compound	symmetry	case	theory	remark	result
SnZr$_{2}$S$_{3}$Se$_{3}$	P3m1	-	GLLB-SC	-	average electron effective mass 0.50 m₀
Sc$_{5}$SbAs$_{4}$	Immm	-	HSE06	-	calculated energy gap 0.00 eV
Zn5Se4Te	Imm2	-	Stillinger-Weber (force field)	-	K$_{0}$ 72 GPa
MgTiN2	R-3m	-	r²SCAN-L	-	volume 9.7 Å³/atom
TaPd$_{2}$Cu intermetallic	I4/mmm	-	WC	-	calculated energy gap 0.00 eV
Nb$_{8}$Sn intermetallic	Fmmm	-	optB86b-vdW	-	mean density of states in a window of roughly ±0.2 eV centred on E$_{F}$ 1.063 states/eV per atom
VPdNi intermetallic	P$\bar{6}$m2	-	r²SCAN+rVV10	-	formation energy per atom -0.12 eV/atom
Ti$_{3}$Cu$_{4}$ intermetallic	I4/mmm	uniaxial [001] strain of +1%	MACE-MPA-0 (machine-learned potential)	without LO-TO splitting	top zone-centre optical mode 283 cm⁻¹